DFT results

AlGa5N4P2 (space group P3m1) by PBEsol (remark: doubtful: it includes the strain energy of another functional's geometry) => E_form -0.4 eV per atom
epsilon-TaN(10-10) surface (space group P-62m), film thickness 7.5 Å by PBEsol => γ_surf 3.0 J/m^2
SnPt2S3Se3, neutral S vacancy (site 3 of 3) in a sheet, 27-atom cell by PBEsol (remark: doubtful) => conduction band minimum below the vacuum level 4.5 eV
SnAl2Cd3O8 (space group Cm) by PBEsol => lattice parameter a 18.06 Å, cell length b 3.288 Å, unit-cell parameter c 5.819 Å